## IrBa4S6 in #167
GGA-PBEsol results
cell volume per atom: 25.9 Å3/atom

## Cu3RuY4 (1 1 0) surface in #123, 4.8 Å thick
GGA-PBEsol results
theoretical band gap: 0.00 eV

## LaH2Cl in #166, atomically thin sheet, 2-layer-thick film
HISS results
theoretical band gap: 3.61 eV

## MnPt7Ge2 in I4/mmm
GGA-PBEsol results
formation energy per atom: -0.35 eV atom⁻¹